Computed values

(101) surface of α-cristobalite SiO$_2$ with 4.9 Q³ silanols per nm², reaction O-InEt2* + H2O → O-InEt(OH)* + C2H6 (co-reactant's ligand exchange; following O-H* + InEt3 → O-InEt2* + C2H6; the grafted In is bonded to one O and one OH of the surface), in-plane supercell area of 1.63 nm² by transition-state theory on RPBE//r²SCAN+rVV10 (remark: r2SCAN+rVV10 missed its lab check on barriers) → log10(k/s⁻¹) from the adsorbed state at 300 °C 3.2, log10(k/s⁻¹) from the adsorbed state at 400 °C 4.5
β-Si$_3$N$_4$(0001) with a mixed termination of 6.0 NH$_2$ nm⁻² and 6.0 NH nm⁻², etch step (*N)2SiF2 + HCl(g) + NH3(g) → (*N)SiClF2 + *NH + NH3(g) (HCl breaking the Si-N back bond, with NH3 as the proton's relay; once the site has reacted with 1 HF; the site also has a dative bond to *NH2), simulation cell of 1.50 nm² by transition-state theory on RPBE//r²SCAN+rVV10 (remark: r2SCAN+rVV10 missed its lab check on barriers; a higher saddle may lie on the way; other bonds change too; the saddle covers only a later part of the step) → log10(k/s⁻¹) for barrier crossing from the adsorbed state at 25 °C -45.7, log10(k/s⁻¹) for barrier crossing from the adsorbed state at 250 °C -21.3, log10(k/s⁻¹) for barrier crossing from the adsorbed state at 600 °C -8.4